Relaxed structures from a DFT study of these cases:
- a Ga dangling bond (backed by two As and one O) with Ge in place of the Ga near the interface of Al2O3 on cation-terminated In0.5Ga0.5As(001)
- a Ga dangling bond (backed by two As and one O) near the interface of Al2O3 on cation-terminated In0.5Ga0.5As(001)

They can include metastable forms and reference structures, such as a clean host or a free molecule. Learned potentials proposed many of the starting structures, and made any amorphous part.

A periodic cell (Al58As48Ga27GeHIn28O98, charge -2), relaxed in r2SCAN:
261
Lattice="11.849 0 0 0 11.7451 0 0.4268 0.5867 31.418" pbc="T T T"
In 0.46 0.118 0.054
Ga 9.182 3.121 0.059
O 7.926 10.62 0.117
In 11.395 6.602 0.323
In 6.172 0.072 0.443
Ga 2.67 3.475 0.375
Ga 2.913 9.171 0.887
Ga 8.95 9.265 0.924
As 7.615 1.903 1.629
As 4.198 5.054 1.59
As 10.204 4.734 1.704
As 1.64 1.718 1.827
As 7.407 7.565 1.755
As 1.459 7.554 1.895
As 10.51 10.849 1.888
As 4.416 10.684 2.006
In 5.837 3.48 2.911
In 11.868 3.269 3.146
Ga 8.945 0.427 3.209
Ga 8.787 6.195 3.217
Ga 2.896 6.105 3.315
In 6 9.048 3.341
In 11.877 9.223 3.345
Ga 2.991 0.425 3.383
As 4.449 1.932 4.665
As 10.253 1.888 4.719
As 7.462 4.696 4.667
As 4.258 7.675 4.747
As 10.241 7.657 4.694
As 7.587 10.649 4.704
As 1.546 4.674 4.786
As 1.674 10.627 4.815
In 5.974 0.381 6.129
In 5.92 6.211 6.14
In 11.853 0.382 6.158
Ga 3.01 3.267 6.172
Ga 8.864 3.298 6.164
In 11.834 6.219 6.185
Ga 8.911 9.151 6.15
Ga 3.006 9.152 6.252
As 7.539 7.679 7.63
As 10.283 10.613 7.635
As 1.643 1.807 7.655
As 7.553 1.81 7.672
As 4.357 4.739 7.657
As 10.241 4.746 7.659
As 1.613 7.669 7.674
As 4.392 10.652 7.657
Ga 3.003 0.339 9.106
Ga 8.934 0.332 9.096
In 5.964 3.289 9.123
In 11.878 3.28 9.093
Ga 2.996 6.2 9.095
Ga 8.899 6.218 9.098
In 11.864 9.148 9.112
In 5.964 9.155 9.105
As 4.369 1.807 10.588
As 10.309 1.784 10.588
As 1.624 4.761 10.575
As 7.571 4.76 10.605
As 4.381 7.641 10.575
As 10.291 7.647 10.59
As 1.625 10.614 10.575
As 7.582 10.602 10.583
In 6.02 0.37 12.03
Ga 2.995 3.292 12.004
Ga 8.963 3.29 12.02
Ga 2.974 9.097 11.971
Ga 8.928 9.108 12.031
In 11.899 0.319 12.078
In 5.997 6.22 12.089
In 11.898 6.203 12.086
As 4.373 10.559 13.361
As 1.626 1.875 13.497
As 7.611 1.869 13.507
As 4.385 4.71 13.505
As 10.288 10.541 13.511
As 10.337 4.694 13.565
As 1.642 7.694 13.559
As 7.627 7.653 13.588
Ga 3.054 0.326 14.74
Ga 8.98 0.36 14.9
Ga 3.029 6.172 14.936
In 5.966 9.2 14.9
In 5.969 3.265 15.02
In 11.908 3.263 15.121
Ga 8.986 6.122 15.061
In 11.787 9.043 15.062
As 1.598 10.745 16.208
As 4.503 1.509 16.315
As 7.469 10.803 16.318
As 4.489 7.607 16.379
As 10.339 1.649 16.535
As 7.67 4.581 16.548
As 1.768 4.744 16.497
As 10.377 7.475 16.682
Ga 2.892 9.094 17.398
Ga 8.766 9.145 17.499
Ga 3.082 2.937 17.612
In 6.416 6.481 17.774
In 0.413 0.519 18.011
O 1.541 8.023 18.155
In 6.099 0.42 18.259
Ge 9.026 2.948 18.297
In 0.491 6.215 18.305
O 7.387 8.192 18.388
O 1.645 2.137 18.576
O 7.933 1.511 18.925
O 4.365 3.335 18.93
O 2.832 10.041 19.093
O 8.778 10.178 19.138
O 3.414 6.021 19.509
O 4.36 0.701 19.581
Al 1.392 8.997 19.596
O 5.748 10.243 19.693
O 0.769 4.631 19.762
Al 4.627 4.84 19.773
O 6.11 5.84 19.776
Al 7.248 9.311 19.768
O 11.54 9.339 19.851
O 11.702 11.767 19.953
Al 1.196 2.963 20.064
Al 10.238 10.645 20.133
Al 4.076 10.788 20.141
O 11.837 6.962 20.476
Al 4.419 2.243 20.556
Al 8.069 1.45 20.759
O 11.503 2.504 20.791
O 6.331 2.181 20.869
O 2.316 8.316 20.947
Al 3.156 6.812 20.995
O 9.631 0.482 21.122
O 2.65 2.931 21.078
Al 0.519 5.515 21.249
O 7.253 8.205 21.192
Al 11.059 8.343 21.347
O 4.818 4.009 21.355
Al 6.255 6.708 21.351
O 9.64 9.549 21.428
O 8.626 3.086 21.48
Al 11.475 0.852 21.646
O 3.25 10.602 21.801
Al 10.353 3.283 21.94
Al 6.746 3.67 21.89
O 7.394 11.884 21.891
O 2.185 5.655 21.989
O 4.61 6.922 21.982
O 4.36 1.183 22.143
O 11.025 4.901 22.232
O 6.983 5.418 22.331
O 1.315 0.911 22.367
Al 3.125 4.068 22.433
O 9.955 7.381 22.465
Al 8.547 8.534 22.497
O 0.396 9.036 22.53
Al 2.213 9.234 22.478
Al 6.037 1.051 22.586
Al 9.04 11.444 22.797
Al 2.935 12.092 22.807
O 10.923 11.414 23.033
O 11.079 2.27 23.208
O 6.578 2.657 23.327
Al 10.345 6.026 23.498
O 1.661 3.727 23.595
O 2.938 8.079 23.635
O 4.223 4.727 23.684
O 8.595 9.931 23.677
Al 1.121 2.032 23.788
Al 3.859 6.535 23.812
O 7.66 7.646 23.816
Al 11.865 10.202 23.836
O 8.889 1.138 23.91
Al 7.343 5.946 24.021
O 1.852 10.313 24.072
O 9.015 5.122 24.179
O 2.868 1.28 24.336
O 6.223 12.159 24.336
O 11.828 6.331 24.437
Al 7.38 1.734 24.577
Al 1.252 5.076 24.739
O 5.332 6.768 24.741
Al 10.381 1.611 24.867
Al 8.219 8.887 25.102
Al 2.464 8.96 25.107
O 12.16 1.372 25.199
Al 5.103 4.64 25.245
O 6.869 4.738 25.21
O 11.075 9.506 25.238
O 2.703 5.907 25.253
O 6.396 9.492 25.366
O 9.542 7.497 25.52
Al 8.621 4.083 25.65
O 10.324 3.299 25.72
Al 11.475 7.732 25.716
Al 6.114 11.172 25.815
Al 3.759 1.439 25.874
O 4.702 2.995 25.942
Al 5.444 8.115 25.916
O 7.901 2.47 26.031
O 1.308 8.278 26.21
O 3.784 8.728 26.219
O 9.806 12.163 26.21
O 1.106 4.255 26.3
O 4.611 11.753 26.49
O 8.637 9.633 26.691
Al 10.331 10.445 26.716
Al 0.802 0.989 26.824
O 4.614 5.32 26.918
Al 2.689 5.065 27.045
Al 9.447 6.611 27.049
O 2.453 1.454 27.099
Al 11.477 3.617 27.074
O 11.212 6.543 27.065
O 6.645 7.421 27.055
O 12.151 11.116 27.056
O 6.992 11.994 27.15
O 8.839 4.979 27.171
Al 8.528 1.171 27.31
Al 2.655 8.057 27.616
Al 4.953 3.611 27.731
O 11.609 2.014 27.823
O 1.963 6.411 27.988
Al 7.654 8.773 28.049
Al 5.704 6.283 28.148
O 3.192 3.761 28.197
O 10.857 9.409 28.225
Al 5.47 12.024 28.343
O 4.975 2.024 28.435
O 8.966 2.547 28.427
O 6.409 4.529 28.416
O 8.916 7.424 28.446
O 4.219 7.517 28.396
O 6.062 9.662 28.421
Al 12.153 6.167 28.49
Al 8.179 4.114 28.626
Al 0.398 10.379 28.634
Al 3.142 1.908 28.747
O 11.814 4.442 28.666
O 1.998 9.482 28.692
O 9.292 11.946 28.757
O 3.764 11.841 29.113
Al 10.57 1.393 29.177
Al 10.009 8.436 29.487
Al 5.234 8.502 29.461
O 8.446 9.453 29.519
O 6.261 7.075 29.712
O 11.473 7.17 29.703
O 11.779 11.747 29.697
Al 3.063 10.434 29.772
Al 8.131 11.118 29.79
O 6.577 11.989 29.801
O 1.782 2.095 29.888
Al 0.699 3.495 30.022
O 8.739 4.659 30.179
O 10.975 2.599 30.557
O 4.198 9.333 30.604
H 4.115 3.369 30.808
O 1.474 4.665 31.055
O 10.425 8.792 31.214
O 2.163 10.785 31.236
In 7.085 5.949 31.396

A periodic cell (Al58As48Ga27GeHIn28O98, charge -1, net moment 1 μB), relaxed in r2SCAN:
261
Lattice="11.849 0 0 0 11.7451 0 0.4268 0.5867 31.418" pbc="T T T"
In 6.618 5.523 0.002
In 0.463 0.118 0.051
Ga 9.151 3.126 0.08
O 7.917 10.614 0.118
Ga 2.676 3.398 0.319
In 11.418 6.606 0.301
In 6.167 0.071 0.446
Ga 2.918 9.177 0.873
Ga 8.977 9.279 0.892
As 7.637 1.865 1.648
As 4.29 4.907 1.556
As 10.236 4.728 1.686
As 1.661 1.695 1.826
As 7.48 7.542 1.763
As 1.508 7.519 1.865
As 10.539 10.826 1.891
As 4.427 10.668 2.002
In 5.875 3.377 3.002
In 0.044 3.253 3.137
Ga 8.99 0.407 3.222
Ga 8.841 6.146 3.232
Ga 3.008 6.105 3.257
In 6.005 9.025 3.32
In 0.061 9.176 3.335
Ga 3.003 0.394 3.388
As 4.459 1.87 4.697
As 10.29 1.875 4.72
As 1.626 4.667 4.716
As 7.497 4.67 4.68
As 4.306 7.645 4.743
As 10.277 7.622 4.69
As 7.621 10.608 4.672
As 1.688 10.595 4.806
In 6.014 0.326 6.139
Ga 8.944 9.122 6.145
In 11.88 0.356 6.162
Ga 3.031 3.252 6.17
Ga 8.9 3.275 6.175
In 5.958 6.183 6.157
In 11.897 6.181 6.157
Ga 3.026 9.125 6.244
As 1.666 1.789 7.645
As 10.289 4.724 7.642
As 7.57 7.663 7.627
As 10.305 10.589 7.628
As 7.582 1.782 7.663
As 4.38 4.716 7.653
As 1.642 7.643 7.663
As 4.415 10.614 7.651
Ga 3.029 0.318 9.1
Ga 8.957 0.306 9.1
In 5.987 3.26 9.119
In 11.902 3.254 9.101
Ga 3.021 6.178 9.098
Ga 8.942 6.2 9.087
In 5.987 9.127 9.114
In 11.888 9.123 9.105
As 4.39 1.784 10.582
As 10.329 1.761 10.586
As 1.645 4.742 10.572
As 7.598 4.741 10.58
As 4.402 7.617 10.575
As 10.317 7.627 10.585
As 1.646 10.595 10.562
As 7.601 10.583 10.581
In 6.038 0.35 12.033
Ga 3.015 3.272 12.003
Ga 8.979 3.272 12.015
Ga 2.992 9.08 11.97
Ga 8.948 9.088 12.028
In 11.921 0.297 12.079
In 6.023 6.193 12.086
In 11.92 6.183 12.089
As 4.387 10.542 13.359
As 1.643 1.859 13.493
As 7.624 1.855 13.502
As 4.403 4.691 13.5
As 10.303 10.522 13.506
As 10.35 4.678 13.56
As 7.643 7.636 13.581
As 1.658 7.681 13.555
Ga 3.067 0.31 14.742
Ga 8.992 0.343 14.895
Ga 3.046 6.158 14.933
In 5.978 9.18 14.899
In 5.983 3.249 15.024
In 11.916 3.244 15.12
Ga 9 6.107 15.061
In 11.801 9.029 15.064
As 1.607 10.736 16.206
As 4.508 1.5 16.319
As 7.473 10.793 16.31
As 4.497 7.594 16.381
As 10.342 1.633 16.532
As 7.681 4.571 16.547
As 1.774 4.736 16.489
As 10.385 7.465 16.68
Ga 2.901 9.087 17.399
Ga 8.771 9.137 17.497
Ga 3.08 2.93 17.615
In 6.427 6.47 17.776
In 0.418 0.51 18.011
O 1.541 8.025 18.15
In 6.096 0.406 18.26
Ge 9.023 2.93 18.296
In 0.508 6.212 18.302
O 7.39 8.186 18.386
O 1.639 2.136 18.575
O 7.914 1.505 18.926
O 4.359 3.339 18.931
O 2.832 10.042 19.089
O 8.774 10.18 19.129
O 3.396 6.024 19.507
O 4.359 0.706 19.584
Al 1.385 9.003 19.591
O 5.748 10.253 19.679
O 0.753 4.632 19.757
Al 4.613 4.846 19.772
O 6.098 5.844 19.777
Al 7.246 9.311 19.762
O 11.534 9.345 19.843
O 11.69 11.773 19.952
Al 1.186 2.964 20.061
Al 10.228 10.649 20.129
Al 4.071 10.793 20.14
O 11.828 6.965 20.469
Al 4.411 2.25 20.558
Al 8.053 1.458 20.762
O 11.493 2.509 20.796
O 6.319 2.193 20.877
O 2.305 8.323 20.945
Al 3.141 6.817 20.992
O 9.617 0.489 21.122
O 2.639 2.937 21.077
Al 0.504 5.518 21.245
O 7.24 8.213 21.191
Al 6.242 6.716 21.35
Al 11.049 8.346 21.34
O 4.803 4.02 21.357
O 9.631 9.551 21.42
O 8.613 3.095 21.482
Al 11.464 0.856 21.64
O 3.24 10.613 21.798
Al 10.34 3.288 21.939
Al 6.736 3.684 21.894
O 7.381 11.902 21.905
O 2.169 5.661 21.986
O 4.596 6.928 21.98
O 4.346 1.195 22.15
O 11.009 4.908 22.23
O 6.97 5.431 22.339
O 1.3 0.92 22.371
Al 3.112 4.076 22.43
O 9.943 7.389 22.464
Al 8.537 8.546 22.494
O 0.384 9.045 22.525
Al 2.202 9.243 22.472
Al 6.024 1.069 22.596
Al 9.027 11.466 22.802
Al 2.921 12.101 22.808
O 10.91 11.428 23.033
O 11.063 2.289 23.219
O 6.564 2.677 23.336
Al 10.329 6.031 23.491
O 1.65 3.737 23.597
O 2.927 8.09 23.632
O 4.209 4.738 23.685
O 8.589 9.947 23.674
Al 1.103 2.044 23.787
Al 3.851 6.547 23.804
O 7.649 7.666 23.82
Al 11.852 10.212 23.827
O 8.876 1.156 23.923
Al 7.322 5.967 24.029
O 1.839 10.323 24.069
O 8.998 5.147 24.201
O 2.85 1.283 24.342
O 11.808 6.345 24.436
O 6.209 12.182 24.352
Al 7.368 1.756 24.586
Al 1.235 5.09 24.731
O 5.326 6.786 24.733
Al 10.365 1.638 24.875
Al 8.212 8.909 25.098
Al 2.45 8.97 25.101
O 12.143 1.405 25.21
Al 5.087 4.643 25.24
O 6.851 4.757 25.224
O 2.685 5.922 25.249
O 11.063 9.526 25.236
O 6.389 9.513 25.376
O 9.522 7.524 25.534
O 10.298 3.323 25.74
Al 8.597 4.107 25.672
Al 11.456 7.747 25.709
Al 6.107 11.194 25.828
Al 3.741 1.447 25.876
O 4.681 3.006 25.948
Al 5.435 8.131 25.905
O 7.88 2.492 26.048
O 1.293 8.293 26.209
O 3.772 8.738 26.217
O 9.792 12.194 26.229
O 1.086 4.276 26.302
O 4.603 11.771 26.509
O 8.628 9.66 26.692
Al 10.322 10.469 26.707
Al 0.785 1.014 26.83
O 4.59 5.336 26.909
Al 2.67 5.082 27.031
O 2.438 1.468 27.107
Al 11.461 3.638 27.077
Al 9.427 6.625 27.051
O 11.192 6.552 27.058
O 6.623 7.44 27.068
O 12.136 11.141 27.058
O 8.804 4.999 27.208
O 6.981 12.016 27.169
Al 8.51 1.209 27.327
Al 2.641 8.073 27.607
Al 4.922 3.631 27.729
O 11.592 2.038 27.838
O 1.954 6.428 27.984
Al 7.653 8.799 28.04
Al 5.668 6.299 28.139
O 3.165 3.781 28.199
O 10.85 9.425 28.218
Al 5.455 12.056 28.346
O 4.959 2.051 28.446
O 6.361 4.56 28.434
O 4.206 7.532 28.401
O 6.068 9.678 28.429
O 8.923 2.589 28.47
Al 12.144 6.183 28.471
O 8.901 7.437 28.455
Al 12.236 10.397 28.629
Al 3.126 1.927 28.75
Al 8.119 4.148 28.663
O 11.792 4.464 28.673
O 1.987 9.5 28.69
O 9.275 11.981 28.773
O 3.751 11.865 29.125
Al 10.558 1.411 29.191
Al 5.222 8.528 29.448
Al 10.009 8.45 29.475
O 8.447 9.468 29.521
O 6.232 7.086 29.731
O 11.461 7.172 29.693
O 11.765 11.762 29.705
Al 3.052 10.45 29.766
Al 8.115 11.132 29.786
O 6.56 12.004 29.812
O 1.761 2.109 29.896
Al 0.68 3.511 30.019
O 8.542 4.679 30.295
O 10.943 2.636 30.561
O 4.195 9.353 30.595
H 4.125 3.311 30.752
O 1.489 4.656 31.059
O 10.449 8.803 31.198
O 2.155 10.784 31.238

A periodic cell (Al58As48Ga27GeHIn28O98), relaxed in r2SCAN:
261
Lattice="11.849 0 0 0 11.7451 0 0.4268 0.5867 31.418" pbc="T T T"
In 6.541 5.631 0.02
In 0.478 0.113 0.062
Ga 9.109 3.135 0.099
O 7.894 10.598 0.129
Ga 2.678 3.313 0.241
In 11.444 6.609 0.274
In 6.15 0.065 0.455
Ga 2.928 9.174 0.861
Ga 8.992 9.279 0.852
As 4.4 4.745 1.516
As 7.666 1.815 1.659
As 10.274 4.714 1.661
As 7.552 7.472 1.747
As 1.699 1.671 1.826
As 1.565 7.472 1.83
As 10.567 10.783 1.887
As 4.443 10.635 2.008
In 0.071 3.225 3.123
In 5.944 3.276 3.08
Ga 9.042 0.372 3.227
Ga 3.126 6.089 3.191
Ga 8.904 6.08 3.245
In 6.022 8.97 3.287
In 0.104 9.12 3.321
Ga 3.028 0.356 3.397
As 1.712 4.643 4.636
As 7.659 10.548 4.627
As 4.484 1.806 4.72
As 10.331 1.846 4.715
As 7.542 4.637 4.695
As 4.357 7.599 4.733
As 10.318 7.578 4.677
As 1.708 10.555 4.795
In 6.06 0.254 6.137
In 0.119 6.134 6.121
Ga 8.982 9.083 6.135
In 11.912 0.319 6.167
Ga 3.062 3.227 6.161
Ga 8.945 3.237 6.185
In 5.999 6.145 6.175
Ga 3.051 9.09 6.231
As 7.614 1.739 7.645
As 1.694 1.766 7.631
As 4.406 4.682 7.646
As 10.347 4.694 7.618
As 1.674 7.609 7.646
As 7.606 7.639 7.619
As 4.444 10.566 7.641
As 10.329 10.555 7.615
Ga 3.059 0.29 9.088
Ga 8.983 0.272 9.1
In 6.014 3.217 9.109
In 11.933 3.22 9.108
Ga 3.048 6.148 9.098
Ga 8.989 6.171 9.071
In 6.015 9.09 9.122
In 11.915 9.088 9.096
As 7.628 4.715 10.55
As 1.669 10.57 10.541
As 10.351 1.731 10.578
As 4.413 1.754 10.571
As 1.668 4.718 10.567
As 4.424 7.586 10.571
As 10.344 7.6 10.577
As 7.621 10.558 10.575
In 6.057 0.325 12.036
Ga 3.038 3.248 11.999
Ga 8.998 3.25 12.007
Ga 3.011 9.059 11.964
Ga 8.969 9.062 12.023
In 11.945 0.269 12.075
In 6.051 6.159 12.077
In 11.942 6.158 12.092
As 4.401 10.522 13.355
As 1.66 1.84 13.485
As 7.639 1.84 13.494
As 4.423 4.668 13.492
As 1.673 7.666 13.548
As 10.321 10.5 13.496
As 10.362 4.657 13.552
As 7.657 7.615 13.57
Ga 3.081 0.292 14.74
Ga 9.005 0.323 14.887
Ga 3.062 6.142 14.926
In 5.992 9.159 14.897
In 5.996 3.228 15.028
In 11.926 3.224 15.116
Ga 9.014 6.091 15.058
In 11.814 9.012 15.064
As 1.614 10.726 16.202
As 4.508 1.491 16.322
As 7.477 10.786 16.301
As 4.503 7.581 16.379
As 10.344 1.618 16.525
As 7.689 4.563 16.545
As 1.779 4.726 16.479
As 10.389 7.456 16.676
Ga 2.907 9.079 17.399
Ga 8.771 9.132 17.494
Ga 3.078 2.924 17.617
In 6.434 6.461 17.778
In 0.421 0.505 18.006
O 1.537 8.025 18.146
In 6.09 0.4 18.263
Ge 9.022 2.918 18.294
In 0.516 6.207 18.296
O 7.39 8.183 18.383
O 1.631 2.137 18.576
O 7.9 1.507 18.929
O 4.351 3.342 18.933
O 2.829 10.042 19.084
O 8.765 10.183 19.121
O 3.381 6.029 19.503
O 4.352 0.713 19.59
Al 1.376 9.005 19.584
O 5.744 10.261 19.67
O 0.738 4.635 19.755
Al 4.6 4.852 19.771
O 6.087 5.849 19.778
Al 7.24 9.312 19.754
O 11.526 9.353 19.837
O 11.676 11.782 19.947
Al 1.174 2.968 20.062
Al 10.216 10.653 20.123
Al 4.062 10.799 20.139
O 11.818 6.973 20.466
Al 4.401 2.257 20.562
Al 8.037 1.47 20.768
O 11.484 2.516 20.807
O 6.307 2.206 20.886
O 2.293 8.332 20.942
Al 3.125 6.824 20.988
O 9.602 0.499 21.122
O 2.626 2.944 21.078
Al 0.488 5.525 21.242
O 7.227 8.222 21.19
Al 6.229 6.725 21.349
Al 11.038 8.353 21.334
O 4.789 4.032 21.36
O 9.622 9.555 21.413
O 8.6 3.107 21.486
Al 11.453 0.857 21.629
O 3.225 10.627 21.796
Al 10.327 3.297 21.944
Al 6.724 3.7 21.898
O 7.369 11.924 21.924
O 2.154 5.67 21.985
O 4.581 6.937 21.977
O 4.332 1.211 22.163
O 10.992 4.919 22.23
O 6.958 5.447 22.347
O 1.281 0.934 22.378
Al 3.099 4.086 22.428
O 9.928 7.4 22.466
Al 8.526 8.561 22.491
O 0.37 9.057 22.522
Al 2.188 9.255 22.466
Al 6.009 1.09 22.609
Al 9.015 11.491 22.808
Al 2.904 12.114 22.811
O 10.897 11.448 23.031
O 11.043 2.321 23.242
O 6.551 2.7 23.347
Al 10.311 6.038 23.487
O 1.637 3.75 23.6
O 2.914 8.104 23.629
O 4.193 4.753 23.686
O 8.581 9.967 23.67
Al 1.076 2.062 23.789
Al 3.838 6.562 23.794
O 7.634 7.689 23.826
Al 11.838 10.227 23.817
O 8.864 1.173 23.944
Al 7.302 5.99 24.036
O 1.823 10.337 24.066
O 8.981 5.176 24.231
O 6.194 0.466 24.373
O 2.829 1.29 24.352
O 11.786 6.363 24.436
Al 7.357 1.782 24.597
Al 1.215 5.108 24.724
O 5.312 6.808 24.727
Al 10.343 1.675 24.894
Al 8.202 8.937 25.094
Al 2.433 8.983 25.094
O 12.122 1.448 25.229
Al 5.067 4.653 25.236
O 6.829 4.784 25.24
O 2.664 5.939 25.246
O 11.049 9.553 25.235
O 6.38 9.543 25.385
O 9.501 7.56 25.549
Al 8.565 4.14 25.705
Al 11.433 7.768 25.703
O 10.266 3.355 25.776
Al 6.103 11.223 25.848
Al 3.723 1.46 25.879
Al 5.424 8.156 25.889
O 4.657 3.025 25.958
O 7.856 2.52 26.065
O 1.274 8.313 26.21
O 3.757 8.753 26.215
O 9.775 0.494 26.266
O 1.064 4.301 26.304
O 4.597 11.798 26.535
O 8.616 9.695 26.692
Al 10.31 10.502 26.696
Al 0.768 1.044 26.838
O 4.562 5.357 26.901
Al 2.649 5.102 27.017
O 11.167 6.563 27.05
O 2.422 1.487 27.119
Al 11.447 3.662 27.086
Al 9.403 6.647 27.054
O 6.596 7.468 27.078
O 12.123 11.17 27.06
O 6.972 12.046 27.2
O 8.751 5.036 27.251
Al 8.485 1.271 27.362
Al 2.626 8.093 27.596
Al 4.887 3.658 27.731
O 11.574 2.064 27.865
O 1.944 6.448 27.98
Al 7.65 8.833 28.032
Al 5.624 6.328 28.126
O 3.133 3.806 28.205
O 10.842 9.447 28.209
Al 12.134 6.202 28.449
O 4.189 7.555 28.409
O 6.073 9.707 28.436
Al 5.44 12.096 28.352
O 4.941 2.085 28.462
O 8.828 2.658 28.534
O 6.295 4.609 28.472
O 8.885 7.459 28.464
Al 12.232 10.411 28.619
Al 8.04 4.213 28.719
O 11.773 4.49 28.683
O 1.981 9.52 28.688
Al 3.108 1.95 28.755
O 9.258 12.041 28.813
O 3.734 11.897 29.143
Al 10.579 1.407 29.224
Al 5.213 8.562 29.431
Al 10.009 8.471 29.46
O 8.453 9.496 29.518
O 6.209 7.112 29.743
O 11.454 7.181 29.679
O 11.768 11.768 29.718
Al 3.043 10.47 29.763
Al 8.096 11.155 29.787
O 6.539 12.023 29.829
O 1.742 2.128 29.912
Al 0.657 3.532 30.019
O 8.346 4.746 30.432
O 10.909 2.674 30.566
O 4.198 9.378 30.587
H 4.145 3.255 30.687
O 1.506 4.651 31.064
O 10.472 8.812 31.18
O 2.153 10.777 31.247
